DFT results

Calculations on the (110) surface plane of LaYAgCu [F-43m] (7.6 Å slab) with r2SCAN+SOC yield a surface energy per unit area of 1.0 J/m2. With SevenNet-0 (machine-learned potential), we obtain for the (110) surface plane of RbLiZnO2 [C2/m] (12.7 Å slab) a surface energy per unit area of 0.6 J/m2. Calculations on a 2D slab of Pt3TeS5 [Cm] (thickness of 2 layers) with OFR2 (remark: doubtful) yield an IP of 4.7 eV. Calculations on the (11-20) surface plane of AlBiS2 [R-3m] (5.2 Å slab) with mBEEF yield an electron work function of 5.1 eV. With GGA-PBEsol, we obtain for Tl2SeSO4F2 [Pm] a cell volume per atom of 19 Å3/atom. With GGA-PBEsol, we obtain for the Vac_Fe^0 defect in NbFeB4 [P6/mmm] (calculated in a cell of 24 atoms) an electronic density of states near the Fermi level (within about 0.4 eV) of 0.339 states/eV per atom. With GGA-PBEsol, we obtain for ordered Mg0.25Zn0.5Hg0.25S0.25Te0.75 [Amm2] a K_0 of 47 GPa. Calculations on the In_As^0 defect (next to 2 B) in InB5P3As3 [Cm] (calculated in a cell of 36 atoms) with r²SCAN yield an electronic density of states near the Fermi level (within about 0.4 eV) of 0.030 states/eV per atom.